Simulation summary

compound & space group & theory & remark & result \\
\hline
monoclinic Cu$_2$SiS$_3$ & Cc & DFT-HSE06 & - & average distance from the S site to its 4 nearest neighbors 2.263 Å \\
SnNbPt2Se8 & P2/m & rVV10 & without LO-TO splitting & highest Γ-point phonon frequency 220 cm-1 \\
Hf$_4$Ni$_3$Zn & P4/mmm & HSE03+SOC & - & V/N 16 Å³ per atom \\
Ti$_4$Se$_6$TeS & P1 & r2SCAN+D3(BJ) & - & ρ 5.130 g/cm3; mean nearest-neighbour distance 2.502 Å; a 7.062 Å; length of lattice vector b 7.080 Å; c 7.082 Å; average distance from the Ti site to its 8 nearest neighbors 2.790 Å \\